First-principles data

PtGeO2 (P4mm); rev-vdW-DF2; atomic volume 13.9 Å³ per atom
Sr2TiRuO6 (P4/mbm, tetragonal), (001) biaxial strain, ε_∥ = +2%, ε_⊥ = 0; PBE; total magnetic moment per atom 0.19 Bohr magnetons per atom
ordered YGa0.75Al0.25N2 (P3m1, trigonal); PBEsol (remark: doubtful); direction-averaged hole mass m_h (harmonic mean) 2.661 m_0
Ge3Si2C (P3m1, trigonal); GFN1-xTB (tight binding) (remark: without LO-TO splitting); highest phonon wavenumber at q = 0 (without LO–TO splitting) 522 1/cm
LaScAl2O6 (Imm2, orthorhombic), biaxially strained by +4.5% in the (010) plane; PET-OMat-S+D3(BJ) (machine-learned potential); atomic volume 10.9 Å³ per atom
SiO2 (P6222); GLLB-SC; electron band mass 0.56 m_0; vs expt.: SiO2 (amorphous): electron mass 0.5 m_e (film, tunnelling effective mass, thermally grown thin oxide, Fowler-Nordheim tunnelling)
CuIn4 (I4/mmm, tetragonal); PBE; atomic volume 23.6 Å³ per atom
zinc-blende ZnS (F-43m); PET-MAD-S 1.6 (machine-learned potential); total energy with respect to the P63mc structure -0.61 meV per atom
PtNiCu2 (R3m, rhombohedral); optB88-vdW; E_f -0.02 eV per atom
zabuyelite (Li2CO3), biaxially strained by -2.25% in the (100) plane; PBE; electron band mass 1.82 m_0
ordered Sn0.25Si0.25Ge0.5 (R3m, rhombohedral); SevenNet-0 (machine-learned potential); atomic volume 25.5 Å³ per atom
LuPd2 (I4/mmm, tetragonal); PET-OMat-S (machine-learned potential); E_f -0.84 eV per atom